Crystal	Space group	Case	Method	Remark	Result
Fe3Ta	No. 225	-	DFT (r2SCAN)	-	Poisson's ratio (Hill average) 0.327; longitudinal speed of sound in a polycrystal 4.881 km/s; transverse speed of sound in a polycrystal 2.474 km/s; elastic Debye temperature 350.4 K
Br2ClCsSc	No. 65	neutral scandium vacancy, +2.25% biaxial (110) strain, 30-atom supercell, elemental reference states	DFT (PBEsol)	-	formation energy -0.81 eV
S2W	No. 194	sheet, layer count 1	PBE+D3(BJ)	-	formation energy -0.87 eV per atom
Ho3N4Sc	No. 221	-	DFT (PBEsol)	not the ground state	largest spin moment on one atom 3.856 μB
CoRh	No. 59	-	SevenNet-0 (machine-learned potential)	-	bulk modulus 178 GPa
AgSn2	No. 225	substitutional gallium impurity at the tin site, sublattice concentration 1/16	MACE-MPA-0 (machine-learned potential)	-	substitution energy 0.05 eV
CsTl3Sn2Cl12	P-4m2	-	DFT (r2SCAN)	-	energy of mixing from Tl2SnCl6 and Cs2SnCl6 in the Fm-3m structure 3.225 meV/atom
HfSi2	-	(110) film, about 11 Å thick, with Ti for the outermost Hf	DFT (PBEsol)	-	work function 3.42 eV
lautite (AsCuS)	-	neutral sulfur vacancy, supercell of 24 atoms	DFT (r2SCAN)	-	mean outward shift of the defect site's first shell of neighbours 0.264 Å; largest shift of a host atom 0.494 Å
BN	No. 187	substitutional germanium impurity at the boron site (site 2 of 2), sublattice concentration 1/18	rev-vdW-DF2	-	net spin moment of the cell 1.001 μB; largest spin moment on one atom 0.307 μB
GaAl3N4	P-42m	Sn substituting for Ga, under -3% of biaxial strain in the (001) plane, 1 in 4	DFT (LDA)	doubtful: it includes the strain energy of another functional's geometry	substitution energy 3.68 eV
IOY	-	sheet	DFT (PBE)	-	electron affinity 2.68 eV
α-Cl3Ti	-	sheet, layer count 1	hybrid DFT (HSE06)	doubtful: this k-mesh is coarse for a metal	electron affinity 4.33 eV
Sb2SeTe2	-	S substituting for Se in a sheet, 1 in 7	MS2	doubtful	ionization potential 5.13 eV
Zn6S5Se	P3m1	-	DFT (PBE)	-	lattice constant a 3.878 Å; lattice constant c 19.04 Å
CN5Ti6	No. 65	neutral boron at an interstitial site, supercell of 24 atoms	DFT (PBE)	-	density of states within about 0.4 eV of the Fermi level 0.393 states/eV per atom